reaction of adsorbed cyclo[CCHCHCHCH] with adsorbed O to adsorbed cyclo[CCCHCHCH] and OH on Rh(100)
functional: r2SCAN+rVV10//rev-vdW-DF2
remark: the same calculation in rev-vdW-DF2 missed its lab check
activation barrier from the separately adsorbed reactants: 1.19 eV

H* + Ni(CH$_{3}$)Cl* → CH$_{4}$* + NiCl* on Al-terminated NiAl(100)
functional: rev-vdW-DF2
remark: this method missed its lab check
activation barrier from the separately adsorbed reactants: 1.10 eV

reaction MoH2Cp2* + O* → MoH2(Cp)* + cyclo[CH(O)CHCHCHCH]* on Mo(110) precovered with 11.4 O per nm², 1.75 nm² cell
functional: r2SCAN+rVV10//rev-vdW-DF2
remark: the same calculation in rev-vdW-DF2 missed its lab check on clean surfaces' barriers; an adsorbate's ring lies on the surface, and has nearly left its metal; the layer rearranges into a lower form than its reference; the layer has a lower arrangement that the search missed; the barrier may be far too high, as the path may not begin at the reactant's lowest pose; the barrier may be too low, as DFT didn't follow the whole path; DFT didn't follow the whole path
activation barrier from the separately adsorbed reactants: 2.22 eV

reaction ZrCp2Cl* + AlH3Cl* → ZrHCp2Cl* + AlH2Cl* on Al-terminated D023-ZrAl3(110)
functional: rev-vdW-DF2
remark: this method missed its lab check; the path may rise further; the barrier may be far too high, as the path may not begin at the reactant's lowest pose; only an estimate, as no saddle converged; further bonds break past the saddle
activation barrier from the separately adsorbed reactants: 0.71 eV

ALD surface step H$_{2}$O$_{2}$* + Cl* → OOH* + HCl* on Ir(111) with 7.8 nm⁻² of preadsorbed Cl, 1.03 nm² cell
functional: optB88-vdW//rev-vdW-DF2
remark: the same calculation in rev-vdW-DF2 missed its lab check on clean surfaces' barriers; the layer rearranges into a higher form than its reference, and a lower one may exist; the barrier may be too high, as the path starts above the reactants' lowest state; the saddle has no imaginary mode on a rigid slab; the search may have missed a lower arrangement of the layer; the saddle is mainly another motion than the bond's breaking; a reactant or product has no intact minimum
activation barrier from the separately adsorbed reactants: 1.17 eV